{"compound": "Ga8Se5S3", "system": "neutral Ga vacancy (site 1 of 8) in a sheet, 32-atom cell", "method": "PBEsol", "calculated largest energy gap near the Fermi level [eV]": 1.629, "calculated HOMO-LUMO gap [eV]": 0.000}
{"compound": "α-elemental tantalum", "system": "substitutional hafnium atom (Hf_Ta), doped with 6.25% hafnium", "method": "rSCAN", "electronic DOS in a window of about ±0.4 eV centered on the Fermi energy [states/eV per atom]": 1.276}
{"compound": "Li4Na2HgPb", "space_group": "P4/mmm", "method": "r2SCAN", "a-axis lattice constant [Å]": 4.980, "unit cell dimension c [Å]": 6.666}
{"compound": "monoclinic Mg5Cd", "space_group": "C2/m, monoclinic", "method": "PBE", "bulk modulus B [GPa]": 39}
{"compound": "HfSiO4", "space_group": "I41/amd", "system": "(110) surface, 7.0 Å film", "method": "PBE", "VBM depth below vacuum [eV]": 7.84}
{"compound": "orthorhombic TiNbO4(100) surface", "space_group": "Cmmm, orthorhombic", "system": "film thickness 13.2 Å", "method": "PBEsol", "workfunction [eV]": 4.82}
{"compound": "rhombohedral calcium carbodiimide(11-20) surface", "space_group": "R-3m, rhombohedral", "system": "film thickness 3.7 Å", "method": "HSE06@PBE", "calculated band gap Eg [eV]": 4.59}
{"compound": "tetragonal SrC2", "space_group": "I4/mmm", "system": "Ba substituting for Sr, 1 in 8", "method": "PBE", "substitution energy E_sub [eV]": 0.36}
{"compound": "monoclinic Al3PAsSb(010) surface", "space_group": "Cm, monoclinic", "system": "film thickness 8.2 Å", "method": "r2SCAN", "E_vac − E_CBM [eV]": 4.26}
{"compound": "trigonal TiMoW2Fe8", "space_group": "P3m1, trigonal", "method": "EAM (force field)", "cell volume per atom [Å³/atom]": 13.0}
{"compound": "Ta3NbSi4C8", "space_group": "P3m1", "system": "neutral Nb-on-Si antisite (site 2 of 4), 48-atom cell", "method": "PBE", "mean outward relaxation of the nearest neighbours around the defect [Å]": 0.146, "largest host-atom relaxation distance [Å]": 0.201}
{"compound": "hexagonal MoRuN2", "space_group": "P6_3/mmc, hexagonal", "method": "PET-OMAD-S (machine-learned potential)", "E_form [eV atom⁻¹]": -0.13}
{"compound": "orthorhombic InGa2P3(010) surface", "space_group": "Imm2, orthorhombic", "system": "film thickness 17.7 Å", "method": "HSE06@PBE", "VBM depth below vacuum [eV]": 5.68}
{"compound": "trigonal HfSTe", "space_group": "P3m1, trigonal", "system": "neutral sulfur monovacancy (V_S), relative to the pure elements, supercell of 27 atoms", "method": "PBE", "remark": "doubtful: it includes the strain energy of another functional's geometry", "energy of formation [eV]": 4.17}
{"compound": "CoAg", "space_group": "P-6m2", "system": "(11-20) surface, 9.3 Å film", "method": "MACE-MPA-0 (machine-learned potential)", "γ_surf [J/m2]": 0.70}
{"compound": "fully lithiated graphite (LiC6)", "system": "(10-10) slab, film thickness 7.5 Å", "method": "optB88-vdW", "remark": "doubtful: it includes the strain energy of another functional's geometry", "γ_surf [J/m2]": 3.89}